r2SCAN run on In4Sn5 (C2/m) finished: density of states at the Fermi level with spin-orbit coupling = 0.40 per eV per atom
r2SCAN run on RhNb8Ti2 (C2/m) finished: imaginary dielectric function ε_2 (interband only) at 0.5 eV = 173, imaginary dielectric function ε_2 (interband only) at 0.75 eV = 89, imaginary dielectric function ε_2 (interband only) at 1 eV = 54, imaginary dielectric function ε_2 (interband only) at 1.25 eV = 40, imaginary dielectric function ε_2 (interband only) at 1.5 eV = 32, imaginary dielectric function ε_2 (interband only) at 2 eV = 21
r2SCAN run on MnRhP (Pnma) finished: ρλ product along the least favorable axis = 30.4 ×10⁻¹⁶ Ω m², current spin polarization = 39 %
r2SCAN run on Hf4Al3 (P6/mmm) finished: 400–700 nm absorption cross section per volume of a sphere in water in the small-particle limit = 14 μm²/μm³, 700–1350 nm absorption cross section per volume of a sphere in water in the small-particle limit = 3.8 μm²/μm³